Computed values

- free-standing (-111) slab of monoclinic (P21/c) ZrO₂ with 6 cation layers, with 2 H2O taken up on each face, doped with 1 Si for Zr per 44 Å² cell, dopants in the second cation layer: r2SCAN+rVV10 (remark: this method missed its lab check) segregation energy from the film's middle (negative if favorable) -0.498 eV per Si